Computed values

RaCdSbF [P4/nmm], Sn substituting for Sb, 1 in 8; r²SCAN+rVV10+SOC; ΔE_sub: 0.91 eV
Mn2CoAl [F-43m], Ag-for-Mn substitution (AgMn) (next to 4 Al and 4 Mn), with 12.5% silver; PBEsol (remark: doubtful: the moment doesn't fit the electron count, so bands are partly filled on this k-mesh); calculated energy gap between occupied and unoccupied states: 0.000 eV
LiSr2CuO4 [P4/mmm], neutral Cu antisite on the Li site (CuLi), 32 atoms per supercell, pure elements as reference; SevenNet-l3i5 (machine-learned potential); E_f: 1.95 eV
Pd5Sn [C2/m], (100) facet, slab thickness = 8.3 Å; PBEsol; density of electronic states g(E) within roughly 0.2 eV on either side of the Fermi level: 0.990 states/eV per atom
L12 FePd3 [Pm-3m], Ag substituting for Fe, 1 in 8; PBEsol (remark: doubtful); net spin magnetic moment per cell: 29.66 μB
LaNiSi2, (11-20) thin film, around 8 Å in thickness, indices relative to the ordered structure's axes; HSE06; calculated Eg: 0.00 eV
Cs2SeF4Cl2 [I4/m]; PBEsol; bulk modulus K: 3 GPa
Mg4Hf3ZrNi8 [I4/mmm]; PET-OMat-S (machine-learned potential); mean atomic volume: 15.1 Å^3/atom
Mg2MnI6, 2D sheet; r²SCAN+rVV10; maximum spin magnetic moment on a single atom: 4.645 μB
Sc3InGaN5 [Imm2], Al-for-In substitution (AlIn), 1-in-5 replacement; HSE06; calculated width of the largest electronic gap close to EF: 2.143 eV; calculated energy gap between occupied and unoccupied states: 2.143 eV
Pd4Te [Fdd2], (010) facet, slab thickness = 13.2 Å; vdW-DF-cx; density of electronic states g(E) within roughly 0.2 eV on either side of the Fermi level: 0.680 states/eV per atom
Al4N2PAs [P3m1], (11-20) facet, slab thickness = 7.0 Å; r2SCAN; calculated smallest valence-to-conduction band gap at the same k-point: 1.869 eV
K2CdGeSe3S [Cm]; HSE06; E_f: -0.91 eV per atom
NaAg3ZrSe2S2 [Cmm2]; MACE-MPA-0 (machine-learned potential); polycrystalline transverse sound velocity: 1.648 km s⁻¹; θD from elastic constants: 182.8 K
IrRhCoCu [P3m1], (11-20) facet, slab thickness = 5.3 Å; r2SCAN (remark: doubtful); E_vac − EF: 4.59 eV
NbWB [Cmcm], (001) facet, slab thickness = 6.3 Å; r2SCAN; E_vac − EF: 3.75 eV